| crystal | case | method | remark | BE(As 3d5/2) relative to E<sub>vac</sub> of the surface prior to adsorption (single-line experimental calibration) [eV] |
|---|---|---|---|---|
| bare GaAs(110) | surface As atom (bonded to 3 Ga, and to B of the adsorbate; 0.3 Å below the adsorbate-free surface's top heavy atom) beside intact adsorbed BCl3, coverage 0.74 per nm² | HSE06 ΔSCF on r²SCAN+rVV10 geometries | its lab check passed, but had no case like this; its calibration, in a metal, may not carry over | 46.23 |
| bare In0.5Ga0.5As(110) | surface As atom (bonded to Ga and In, and to O of the adsorbate; 1.1 Å above the adsorbate-free surface's top heavy atom) beside intact adsorbed O2, coverage 0.69 per nm² | PBEsol ΔSCF on r²SCAN+rVV10 geometries | its lab check passed, but had no case like this; the alloy is an ordered stand-in; its calibration, in a metal, may not carry over; a bond of the surface opens | 46.28 |
| amorphous Al2O3 with 7.2 F per nm² | As atom (bonded to 3 H, and to Al of the surface) of intact adsorbed AsH3, coverage 0.90 per nm² | r²SCAN ΔSCF on r²SCAN+rVV10 geometries | its lab check passed, but had no case like this; one small patch, and a learned potential made the glass; the surface is metastable, as it has a lower form; its calibration, in a metal, may not carry over | 50.09 |
| clean InAs(110) surface | surface As atom (bonded to 3 In, and to Hf of the adsorbate; 0.2 Å below the adsorbate-free surface's top heavy atom) beside the adsorbed product of the step Hf(NMe2)4 → Hf(NMe2)3* + NMe2*, adsorbate coverage of 0.64 per nm² | HSE06 ΔSCF on r²SCAN+rVV10 geometries | its lab check passed, but had no case like this; its calibration, in a metal, may not carry over; the product may have lower forms | 45.37 |